Calculated properties

bare m-HfO2(-111), reaction SiMe3Cl → SiMe3* + Cl* (dissociative adsorption), A = 1.31 nm² per surface cell by r2SCAN+rVV10 => Bader partial charge of the reacting hafnium atom at the transition state 2.71 e, Bader partial charge of the reacting oxygen atom at the transition state -1.34 e, Bader partial charge of the reacting silicon atom at the transition state 2.93 e, Bader partial charge of the reacting chlorine atom at the transition state -0.77 e
α-germanium selenide, Ta at the Ge position by DD-RSH-CAM (remark: spin-orbit coupling matters here, and is left out; less sure for a partly filled d or f shell) => (0/−) thermodynamic transition level above the valence band edge 1.04 eV, (0/−) thermodynamic transition level below the conduction band edge 0.26 eV
Si3Ge (P-4m2) with Bi on 4.17% of the Si sites (1.5×10²¹ cm⁻³), ordered alloy, periodic array of neutral dopants, site beside 2 Si and 2 Ge, at the undoped r2SCAN lattice, site symmetry mm2, no spin-orbit coupling by r2SCAN (remark: not checked against measurements; another form is close in energy, and other methods may prefer it) => rigid-band Fermi level above the CBM of the pristine host at the same electron density 0.539 eV, DOS at the Fermi level in the rigid-band approximation (undoped host, same electron density) 7e+21 per eV per cm³
hydrogenated amorphous silicon, with 10% H (modelled as H12Si108), reaction Si-H + H2 → Si-H + H2 of one molecule with one Si-H bond, at one 1.5 Å bond picked for a low transition state, with the attacked Si bonded to 1 H and 3 Si, and the leaving H to 1 Si by r2SCAN+rVV10 (remark: this method missed its lab check on reaction energies; a learned potential made the glass; some cells of the glass have a lower form; an exchange, so it measures only a rearrangement of the glass) => reaction Gibbs energy including by-product desorption to the gas phase at 25 °C and 1 bar of each gas 0.00 eV, reaction Gibbs energy including by-product desorption to the gas phase at 400 °C and 1 bar of each gas 0.00 eV, reaction Gibbs energy including by-product desorption to the gas phase at 900 °C and 1 bar of each gas 0.00 eV
gas-phase dissociative electron attachment e⁻ + MoOCl(OMe) → MoOCl + OCH3⁻ by CCSD(T)//ωB97X-D3(BJ) (remark: not checked against measurements; some of this molecule's thresholds have a large triples correction) => minimum energy thermochemically required for the reaction at 0 K 2.60 eV
an O vacancy holding one H in amorphous In-Ga oxide (In:Ga = 2:1), charge +1, with H bonded to In at 1.83 Å, In at 1.98 Å, and 2.64 Å from the nearest O by r2SCAN (remark: a learned potential made the glass; this method's wavenumbers just missed their lab check) => highest H vibrational frequency in the harmonic approximation 1656 cm^-1, q_Bader(H) -0.47 e
4H-silicon carbide, Cl at the C position adjacent to a missing Si atom, 4H polytype, charge 0, spin 1/2, on the hexagonal site of C and the quasi-cubic site of Si, about C1 symmetry, nucleus: Si with 4 C at 1.84 to 1.90 Å, 1.84 Å from the atom with the most spin, the lower in isotropic coupling's size of 2 such by PBEsol on HSE06 geometries => Voronoi spin population of the atom 0.015 electrons
Al3Ti (titanium trialuminide) in I4/mmm, (211) surface, outer planes as cut: Ti/Al/Al/Al at depths of 0.0/0.4/0.8/1.3 Å, axes: 3.8 × 3.8 × 8.6 Å by optB88-vdW//rev-vdW-DF2 (remark: not checked against measurements) => work function 3.8 eV
splitting of adsorbed C2H2 into adsorbed CHC and one hydrogen adatom on the Al-terminated (001) face of theta-phase CuAl2 precovered with oxygen at an areal density of 13.7 atoms/nm², in-plane cell area 1.46 nm² by harmonic transition-state theory on rev-vdW-DF2 (remark: this method missed its lab check on clean surfaces' barriers; the surface itself rearranges; the layer rearranges into a lower form than its reference; an adsorbed state may be short-lived; the layer has a lower arrangement that the search missed; counts from the reactant's rearranged layer; may include a further rebuilding of the surface) => decadic logarithm of the forward rate coefficient in s⁻¹ at 200 °C -6.9, decadic logarithm of the forward rate coefficient in s⁻¹ at 300 °C -3.3, decadic logarithm of the forward rate coefficient in s⁻¹ at 400 °C -0.8
a-InGaZnO (In:Ga:Zn = 2:1:3), O atom (bonded to 3 In and 1 Zn; 3.30 Å from the defect) at an O vacancy (charge 0; the missing O was bonded to 1 In and 2 Zn; nearest metals In at 1.2 Å, Zn at 2.3 Å, Zn at 2.4 Å, In at 3.0 Å and Zn at 3.1 Å) by HSE06 on r2SCAN geometries (remark: such values missed their lab check; a learned potential made the glass; includes a lasting rearrangement of the glass) => ¹⁷O quadrupole coupling C_Q (eQV_zz/h) 5.53 MHz
the reaction SiI2N(C(CH3)(NCH(CH3)2))(CH(CH3)2)* → SiIN(C(CH3)(NCH(CH3)2))(CH(CH3)2)* + I* on Si-terminated CoSi2(111) by harmonic transition-state theory on r2SCAN+rVV10//rev-vdW-DF2 (remark: the same calculation in rev-vdW-DF2 missed its lab check on barriers) => decadic logarithm of the forward rate coefficient in s⁻¹ at 200 °C 12.0, decadic logarithm of the forward rate coefficient in s⁻¹ at 300 °C 12.2, decadic logarithm of the forward rate coefficient in s⁻¹ at 400 °C 12.3, log10 of the reverse rate coefficient in s⁻¹ per surface site at 300 °C, for unit coverages of the reacting species 4.6
H-covered Ge(001)-2×1, with its top layer of Si, reaction H* + H* → H2(g) (recombinative desorption; both atoms leave one Si atom) with both atoms from the first of two neighbouring top atoms that aren't dimerised (SiH-H and SiH-H), 2.56 nm² cell by ωB97M-V//r2SCAN+rVV10 (remark: r2SCAN+rVV10 missed its lab check on barriers; the saddle covers only part of the step) => ΔE‡ 2.11 eV, energy barrier of the reverse surface reaction, from adsorbed products 0.26 eV
amorphous SiO2 after drying, with exposed, strained Si and a free OH coverage of 1.4 per nm², reaction Si3H8 → SiH(SiH3)2* + H* (opening one of the surface's Si-O bonds), A = 1.45 nm² per cell by HSE06-D3(BJ)//r2SCAN+rVV10 (remark: not checked against measurements; one patch of a glass that a learned potential made; the slab has a lower form) => reaction energy from the separated reactants to the adsorbed products -1.96 eV
Si0.25Ge0.75(001)-(2×1) with H background coverage around the reaction site, reaction SiH2Cl2(g) → SiH2Cl* + Cl* (dissociative adsorption) at the two atoms of one dimer (bare Si and bare Si), A = 2.51 nm² per surface cell by HSE06-D3(BJ)//r2SCAN+rVV10 (remark: not checked against measurements; one random arrangement of the alloy) => adsorption energy prior to reaction, negative for binding -0.60 eV, energy of the product relative to the separated reactants -2.53 eV
amorphous WO3 with 4.1 OH per nm² (a model of tungsten's native oxide), MoCl5 adsorbed on a full inhibitor layer of (dimethylamino)trimethylsilane (bound by SiMe3(NMe2) + H* → SiC3H9* + C2H7N; 2.7 per nm²), 1.46 nm² cell, gas at 10 Pa by transition-state theory on HSE06-D3(BJ)//r2SCAN+rVV10 (remark: not checked against measurements; one patch of a glass that a learned potential made; with estimated vibrations) => lg θ_eq for molecular adsorption at 400 °C, with no reactions considered -8.8
Ga2O3 with an amorphous structure, Ga atom (neighbours O at 1.77, 1.86 and 1.92 Å; H at 1.56 Å; nearest metal Ga at 2.94 Å; 1.56 Å from the defect) at an O vacancy holding two H (charge 0; as two H on metals; the missing O was bonded to 4 Ga; nearest metals Ga at 1.8 Å, Ga at 2.1 Å, Ga at 2.2 Å, Ga at 2.3 Å and Ga at 3.2 Å) by HSE06 on r2SCAN geometries (remark: such values missed their lab check; a learned potential made the glass) => ⁷¹Ga QCC (C_Q) -25.9 MHz, η_Q 0.39
reactant complex (RC) of CH3C(O)OH(g) + cyclo[OSiH2OSiH2](g) → CH3C(O)OSiH2OSiH2OH(g), singlet; second reactant: a molecular model of a siloxane ring of two Si; surface modeled: silica by PBE0-D3(BJ)//ωB97X-D3(BJ) (remark: not checked against measurements) => ΔH_298 with respect to the isolated reactants -59.3 kJ/mol
a-InGaZnO (In:Ga:Zn = 1:1:4), O atom (bonded to 4 Zn at 1.87 to 2.14 Å), defect-free quenched configuration #1 by LAK on r2SCAN geometries (remark: such values missed their lab check; a learned potential made the glass; the sign means little, as η is near 1) => ¹⁷O quadrupole coupling C_Q (eQV_zz/h) -3.18 MHz
a 3-atom Ag cluster on bare TiN(111), ending in Ti, lowest form found, unreacted with the surface by RPBE (remark: the same calculation in r2SCAN+rVV10 missed its lab check; the program warned about an electronic state; the slab's magnetism may be an artefact) => per-atom dissociation energy of the supported cluster into isolated adatoms 0.02 eV, E_detach (one atom to an isolated adatom) 0.01 eV
a-InZnO (In:Zn = 1:3), O atom (neighbours Zn at 1.95 Å (which has 4 O), Zn at 2.13 Å (4 O), In at 2.18 Å (5 O), In at 2.30 Å (6 O); 2.21 Å from the defect) at an O vacancy (charge +2; the missing O was bonded to 1 In and 4 Zn; nearest metals Zn at 2.0 Å, Zn at 2.0 Å, In at 2.3 Å, Zn at 2.8 Å and Zn at 2.9 Å), 1 eV broadening applied, energy calibrant: measured ZnO peak by r2SCAN with a full core hole (remark: such values missed their lab check; a learned potential made the glass) => rising-edge energy at 0.25 Mb in the O K-edge absorption spectrum 531.65 eV, absorption-weighted mean photon energy ⟨E⟩ at the O K edge from 528 to 548 eV 538.21 eV, O K-edge NEXAFS peak position (1st of 3) 533.7 eV, energy of the 2nd of 3 peaks in the O K-edge XANES 535.8 eV, oxygen K-edge NEXAFS peak position (3rd peak out of 3) 546.5 eV
[Fe(C6H4O2)2(H2O)2]⁻ in aqueous solution, distorted octahedral, sextet, ligand bound by 4 phenolic O; ligand, in any protonation state: catecholate by ωB97M-V/SMD//B3LYP-D4 with no outer waters => lowest Wiberg bond order from Fe to the ligand's phenolic O 0.35, highest Wiberg bond order from Fe to the ligand's phenolic O 0.39, Wiberg bond index (WBI) of the Fe–water bond 0.14
a-InGaZnO (In:Ga:Zn = 2:2:1), O atom (bonded to 1 In, 1 Ga and 1 Zn at 1.85 to 2.13 Å), defect-free quenched configuration #1 by LAK on r2SCAN geometries (remark: such values missed their lab check; a learned potential made the glass) => ¹⁷O quadrupole coupling C_Q (eQV_zz/h) 4.63 MHz
La-doped wurtzite GaN with La on 8.33% of cation sites, (0001) film, +2% epitaxial strain, one Ga44La4N48 SQS supercell by r2SCAN+rVV10 (remark: not checked against measurements) => a-axis lattice constant 3.313 Å, unit-cell edge c 5.185 Å
Nb(110) with adsorbed HCl and no other surface species or termination layer, molecular adsorption, coverage 0.81 nm⁻² by rev-vdW-DF2 (remark: the same calculation in r2SCAN+rVV10 missed its lab check; at best metastable, as a reacted form is lower in r2SCAN+rVV10) => energy of adsorption, negative when adsorption is favorable -0.29 eV
aqueous cleavage of the Al-O bond of [Al(H2O)5-OH2]³⁺ by water, neat H₂O, water-exchange pathway, 3 added explicit H₂O by ωB97M-V/C-PCM//B3LYP-D4 (remark: this method missed its lab check; the change with temperature is unreliable; continuum solvation is poor at so high a charge; ωB97M-V's barriers on metals are below measured ones) => log10 k (Eyring, per bond, k in s⁻¹, 80 °C, pure water) 4.8, log10 k (Eyring, per bond, k in s⁻¹, 160 °C, pure water) 6.4
tBuNH2 adsorbed on bare Ir(111), molecular adsorption, coverage 0.98 nm⁻² by rev-vdW-DF2 (remark: the same calculation in r2SCAN+rVV10 missed its lab check) => energy of adsorption, negative when adsorption is favorable -1.51 eV
Cl interstitial in amorphous In-Ga-Zn-O (In:Ga:Zn = 4:1:1), site where the -1 charge state is a chloride anion, Cl coordinated to three In atoms at 2.59, 2.72 and 2.72 Å, E_F at the conduction band edge, with respect to 1/2 Cl2 by HISS (remark: a learned potential made the glass; not checked against measurements; one site in one model) => E^f (q = -1) -0.99 eV
organosilicate glass (SiCOH) with CH2 as a quarter of its bridges (modelled as Si32C16O48H32), one He atom, at one cell's bottleneck, in a ring of 8 Si, 2 C and 6 O atoms, centred 2.17 Å from the nearest atom of the undisturbed glass, closest contact He to H 2.20 Å, at the transition state by r2SCAN+rVV10 (remark: the glass is a bond-switching model) => helium partial charge from Bader analysis -0.02 e, largest atomic displacement u_max (glass atoms only) 0.22 Å, glass strain energy 0.04 eV
bare GaN(10-10) surface, Cl atom (in Cl3Hf; bonded to Hf) of the adsorbed product of the step HfCl4 → HfCl3* + Cl*, coverage = 1.01/nm2 by HSE06 ΔSCF on r2SCAN+rVV10 geometries (remark: not checked against measurements; the product may have lower forms) => Cl 2p3/2 core-level shift with respect to Hf-bound Cl in gaseous HfCl4 -1.88 eV
the reaction Ru(Me-amd)2(CO)2(g) → Ru(s) + 2 CH3NC(CH3)NCH2(g) + 2 CO(g) + H2(g), Me-amd: N,N'-dimethylacetamidinate by rev-vdW-DF2 (remark: this method missed its lab check, putting depositions too far uphill) => ΔE_el for the reaction 4.64 eV, Gibbs free energy of reaction at 200 °C and 1 bar partial pressure of each gas 1.40 eV, Gibbs free energy of reaction at 300 °C and 1 bar partial pressure of each gas 0.82 eV, Gibbs free energy of reaction at 400 °C and 1 bar partial pressure of each gas 0.25 eV
(H2)_i in amorphous In–Ga–Zn–O (In:Ga:Zn = 1:1:2) by HSE06 (remark: a learned potential made the glass; not checked against measurements) => std. dev. among sites neighboring voids of the lowest single-hop activation barrier from H2 to one metal-coordinated H plus a hydroxyl (charge 0) 0.08 eV, σ of the lowest single-hop migration energy E_m of H2 over void-adjacent sites (q = 0) 0.43 eV
amorphous Si2N2O with 1.7 NH2, 3.4 OH and 3.4 NH per nm², reaction Ru(tmm)(CO)3 → Ru(tmm)(CO)2* + CO (Ru(tmm)(CO)3 = tricarbonyl(trimethylenemethane)ruthenium) at a full inhibitor layer of (dimethylamino)trimethylsilane (bound by SiMe3(NMe2) + H* → SiC3H9* + C2H7N; 2.5 per nm²), less one molecule per cell,, 1.18 nm² cell by optB88-vdW//r2SCAN+rVV10 (remark: not checked against measurements; its edge-sharing tetrahedra may be unusually reactive; one patch of a glass that a learned potential made; the slab has a lower form) => E_TS − E(separated reactants) 1.01 eV, reaction barrier from the adsorbed state 1.80 eV, ΔE_TS, inhibited minus uninhibited surface, each at its best site 0.28 eV, reaction energy from the separated reactants to the adsorbed products 0.52 eV, overall reaction energy, separated reactants to separated products 0.88 eV